PBEsol gives the band of the O-H stretch of weakly hydrogen-bonded OH bonded to Si (2 modes per cell) at the reacting site after the step O-H* + O-MoCl4* → (O)2MoCl3* + HCl (earlier: MoCl5 binds at O-H and loses Cl as HCl) on amorphous SiO2 with 4.1 OH per nm² (1.5 nm² cell) (remark: such values missed their lab check in r2SCAN+rVV10; one small patch, and a learned potential made the glass; the product may have lower forms) a harmonic wavenumber (intensity-weighted mean) of 3485 cm-1. r²SCAN+rVV10 predicts that a gain peak (mostly the antisymmetric deformation of CH3 bonded to N; the higher in wavenumber of 2 such) in the infrared difference spectrum (after less before, reacting groups only, field normal to the surface, 20 cm-1 line width) of the step N-H* + SiMe3(NMe2) → N-SiMe2(NMe2)* + CH4 on β-Si3N4(0001) with 6.0 NH2 and 6.0 NH per nm² (1.5 nm² cell) (remark: such values missed their lab check in r2SCAN+rVV10; the product may have lower forms) has a harmonic wavenumber of 1508 cm-1. rev-vdW-DF2 gives the band of the rock of GeH3 bonded to Si (mixed with the motion of the slab's own bonds; 2 modes per cell) at the reacting site after the step GeH4(g) → GeH3* + H* (at two bonded surface atoms (bare Si and bare Si)) on otherwise H-passivated (110) surface of Si (cell covering 1.3 square nanometres) (remark: the product may have lower forms) a harmonic wavenumber (intensity-weighted mean) of 469 cm-1. r2SCAN gives carbon replacing oxygen complexed with nitrogen replacing oxygen (CO–NO) in baddeleyite-type HfO<sub>2</sub> (charge +3, at a 3-fold site of O, C1 symmetry, local vibrational mode: the only one, mainly a stretch of N-C) (remark: its lab check passed, but had no case like this) a harmonic wavenumber of 2067 cm-1, a harmonic wavenumber (¹⁵N in place of ¹⁴N at the defect's N) of 2035 cm-1 and a harmonic wavenumber (¹³C in place of ¹²C at the defect's C) of 2023 cm-1.